{"formula": "Sr2CaBiO6", "sg": "C2/m", "xc": "r2SCAN meta-GGA", "plasma frequency [eV]": 0.83, "rms Fermi velocity [×10⁵ m/s]": 0.87, "resistivity times mean free path [×10⁻¹⁶ Ω m²]": 69.0, "lowest plasma frequency [eV]": 0.78, "highest plasma frequency [eV]": 0.90, "resistivity times mean free path along best axis [×10⁻¹⁶ Ω m²]": 56.2}
{"formula": "CoNiPt4", "sg": "No. 123", "xc": "r2SCAN meta-GGA", "plasma frequency [eV]": 6.99, "rms Fermi velocity [×10⁵ m/s]": 5.63, "resistivity times mean free path [×10⁻¹⁶ Ω m²]": 6.86, "lowest plasma frequency [eV]": 5.79, "highest plasma frequency [eV]": 7.52, "resistivity times mean free path along best axis [×10⁻¹⁶ Ω m²]": 5.83}
{"formula": "PdPt2Sn4", "sg": "No. 12", "xc": "r2SCAN meta-GGA", "plasma frequency [eV]": 5.35, "rms Fermi velocity [×10⁵ m/s]": 7.83, "resistivity times mean free path [×10⁻¹⁶ Ω m²]": 14.2, "lowest plasma frequency [eV]": 4.05, "highest plasma frequency [eV]": 6.23, "resistivity times mean free path along best axis [×10⁻¹⁶ Ω m²]": 11.1}
{"formula": "ordered SrSn0.5Ge1.5", "sg": "No. 62", "xc": "r2SCAN meta-GGA", "plasma frequency [eV]": 1.98, "rms Fermi velocity [×10⁵ m/s]": 3.83, "resistivity times mean free path [×10⁻¹⁶ Ω m²]": 53.8, "lowest plasma frequency [eV]": 0.88, "highest plasma frequency [eV]": 2.90, "resistivity times mean free path along best axis [×10⁻¹⁶ Ω m²]": 27.4}
{"formula": "V2W2Mo5", "sg": "P-1", "xc": "r2SCAN meta-GGA", "plasma frequency [eV]": 6.64, "rms Fermi velocity [×10⁵ m/s]": 7.38, "resistivity times mean free path [×10⁻¹⁶ Ω m²]": 8.71, "lowest plasma frequency [eV]": 6.31, "highest plasma frequency [eV]": 7.04, "resistivity times mean free path along best axis [×10⁻¹⁶ Ω m²]": 7.72}
{"formula": "Pr5Sn3", "sg": "No. 193", "xc": "r2SCAN meta-GGA", "plasma frequency [eV]": 1.53, "rms Fermi velocity [×10⁵ m/s]": 2.01, "resistivity times mean free path [×10⁻¹⁶ Ω m²]": 46.5, "lowest plasma frequency [eV]": 1.49, "highest plasma frequency [eV]": 1.59, "resistivity times mean free path along best axis [×10⁻¹⁶ Ω m²]": 38.6}
{"formula": "Y4In3Al", "sg": "P4/mmm", "xc": "r2SCAN meta-GGA", "plasma frequency [eV]": 3.50, "rms Fermi velocity [×10⁵ m/s]": 5.40, "resistivity times mean free path [×10⁻¹⁶ Ω m²]": 25.1, "lowest plasma frequency [eV]": 2.88, "highest plasma frequency [eV]": 3.77, "resistivity times mean free path along best axis [×10⁻¹⁶ Ω m²]": 21.4}
{"formula": "LaCuGe", "sg": "P63/mmc", "xc": "r2SCAN meta-GGA", "plasma frequency [eV]": 1.86, "rms Fermi velocity [×10⁵ m/s]": 3.85, "resistivity times mean free path [×10⁻¹⁶ Ω m²]": 62.5, "lowest plasma frequency [eV]": 1.02, "highest plasma frequency [eV]": 2.16, "resistivity times mean free path along best axis [×10⁻¹⁶ Ω m²]": 48.3}